Calculated properties

Q: What does ωB97M-V//ωB97X-D3(BJ) give for the gas-phase dissociation Ru(CO)4(py) → Ru(CO)3(py) + CO (py: pyridine) (remark: not checked against measurements)?
A: The bond strength (BDE, 0 K) is 1.11 eV.

Task: estimate the CCSD(T)//ωB97X-D3(BJ) result for the gas-phase dissociation MgCl(NEt2) → Mg(NEt2) + Cl (remark: not checked against measurements).
Answer: bond strength (BDE, 0 K) 4.93 eV

Q: What does PBE0-D3(BJ)//ωB97X-D3(BJ) give for the gas-phase dissociation Zr(NMe2)3(SMe) → Zr(NMe2)2(SMe) + NMe2 (remark: not checked against measurements)?
A: The bond strength (BDE, 0 K) is 3.72 eV.

Q: What does PBE0-D3(BJ)//ωB97X-D3(BJ) give for the gas-phase dissociation MnCp(C2Me2)(CO) → MnCp(CO) + MeC≡CMe (C2Me2: 2-butyne) (remark: not checked against measurements; a ground state's spin is unsure)?
A: The bond strength (BDE, 0 K) is 1.02 eV.

Task: estimate the ωB97M-V//ωB97X-D3(BJ) result for the gas-phase dissociation CoCp(thf) → Co(thf) + Cp (thf: tetrahydrofuran) (remark: not checked against measurements).
Answer: bond strength (BDE, 0 K) 3.37 eV

Task: estimate the PBE0-D3(BJ)//ωB97X-D3(BJ) result for the gas-phase dissociation SbMe2(OiPr) → SbMe2 + OiPr (remark: not checked against measurements).
Answer: bond strength (BDE, 0 K) 2.87 eV

Task: estimate the ωB97M-V//ωB97X-D3(BJ) result for the gas-phase dissociation MgCp(iPr) → MgCp + iPr (remark: not checked against measurements).
Answer: bond strength (BDE, 0 K) 2.30 eV

Q: What does ωB97M-V//ωB97X-D3(BJ) give for the gas-phase dissociation Rh(iPr-amd)(C2H4) → Rh(iPr-amd) + C2H4 (iPr-amd: N,N'-diisopropylacetamidinato) (remark: not checked against measurements; a ground state's spin is unsure; spin-contaminated)?
A: The bond strength (BDE, 0 K) is 1.81 eV.

Q: What does PBE0-D3(BJ)//ωB97X-D3(BJ) give for the gas-phase dissociation NbCl4(OtBu) → NbCl4 + OtBu (remark: not checked against measurements)?
A: The bond strength (BDE, 0 K) is 3.34 eV.

Q: What does ωB97M-V//ωB97X-D3(BJ) give for the gas-phase dissociation MnCp(CO)2(CNMe) → MnCp(CO)(CNMe) + CO (CNMe: methyl isocyanide) (remark: not checked against measurements; the double hybrid and the other functionals disagree; a ground state's spin is unsure)?
A: The bond strength (BDE, 0 K) is 1.69 eV.

Q: What does PBE0-D3(BJ)//ωB97X-D3(BJ) give for the gas-phase dissociation SePh2 → SePh + Ph (remark: not checked against measurements)?
A: The bond strength (BDE, 0 K) is 3.00 eV.

Q: What does r²SCAN-D4//ωB97X-D3(BJ) give for the gas-phase dissociation SeMe(OtBu) → Se(OtBu) + CH3 (remark: not checked against measurements)?
A: The bond strength (BDE, 0 K) is 2.30 eV.

Q: What does B2GP-PLYP-D3(BJ)//ωB97X-D3(BJ) give for the gas-phase dissociation CoCp(chd) → Co(chd) + Cp (chd: 1,3-cyclohexadiene) (remark: not checked against measurements; the double hybrid and the other functionals disagree; a ground state's spin is unsure; spin-contaminated)?
A: The bond strength (BDE, 0 K) is 5.93 eV.

Task: estimate the r²SCAN-D4//ωB97X-D3(BJ) result for the gas-phase dissociation Hf(OMe)4(py) → Hf(OMe)3(py) + OCH3 (py: pyridine) (remark: not checked against measurements).
Answer: bond strength (BDE, 0 K) 4.03 eV

Task: estimate the CCSD(T)//ωB97X-D3(BJ) result for the gas-phase dissociation ScCl2(NHtBu) → ScCl2 + NHtBu (remark: not checked against measurements).
Answer: bond strength (BDE, 0 K) 4.61 eV

Task: estimate the B2GP-PLYP-D3(BJ)//ωB97X-D3(BJ) result for the gas-phase dissociation NbCl5(thf) → NbCl5 + THF (thf: tetrahydrofuran) (remark: not checked against measurements).
Answer: bond strength (BDE, 0 K) 1.08 eV

Task: estimate the r²SCAN-D4//ωB97X-D3(BJ) result for the gas-phase dissociation TePhCl → TePh + Cl (remark: not checked against measurements).
Answer: bond strength (BDE, 0 K) 2.56 eV

Task: estimate the r²SCAN-D4//ωB97X-D3(BJ) result for the gas-phase dissociation TeMe(OSiMe3) → TeMe + OSiMe3 (remark: not checked against measurements).
Answer: bond strength (BDE, 0 K) 2.58 eV

Q: What does r²SCAN-D4//ωB97X-D3(BJ) give for the gas-phase dissociation Cu(nacnac)(NCMe) → Cu(NCMe) + nacnac (NCMe: acetonitrile, nacnac: N,N'-dimethyl-2,4-pentanediiminato) (remark: not checked against measurements)?
A: The bond strength (BDE, 0 K) is 4.32 eV.

Task: estimate the B2GP-PLYP-D3(BJ)//ωB97X-D3(BJ) result for the gas-phase dissociation Pt(CO)3(SMe2) → Pt(CO)2(SMe2) + CO (remark: not checked against measurements).
Answer: bond strength (BDE, 0 K) 0.78 eV

Q: What does PBE0-D3(BJ)//ωB97X-D3(BJ) give for the gas-phase dissociation MgCp2(OH2) → MgCp(OH2) + Cp (remark: not checked against measurements)?
A: The bond strength (BDE, 0 K) is 3.23 eV.

Q: What does CCSD(T)//ωB97X-D3(BJ) give for the gas-phase dissociation ZrCl3(NSi2H6) → ZrCl3 + NSi2H6 (remark: not checked against measurements)?
A: The bond strength (BDE, 0 K) is 4.76 eV.

Task: estimate the r²SCAN-D4//ωB97X-D3(BJ) result for the gas-phase dissociation SbCl3(PMe3) → SbCl3 + PMe3 (remark: not checked against measurements).
Answer: bond strength (BDE, 0 K) 0.75 eV

Task: estimate the CCSD(T)//ωB97X-D3(BJ) result for the gas-phase dissociation TaF4(SMe) → TaF3(SMe) + F (remark: not checked against measurements).
Answer: bond strength (BDE, 0 K) 5.99 eV